Computed values

* FeMn2Pt2Ni4 in Immm: BEEF-vdW (remark: not the ground state; doubtful: it includes the strain energy of another functional's geometry) ΔE_mix vs. I4/mmm FePt₄Ni₄ and I4/mmm FeMn₄Ni₄ -85.36 meV atom⁻¹
* FeMn3PtNi4 in Imm2: BEEF-vdW (remark: not the ground state; doubtful: it includes the strain energy of another functional's geometry) ΔE_mix vs. I4/mmm FePt₄Ni₄ and I4/mmm FeMn₄Ni₄ -64.05 meV atom⁻¹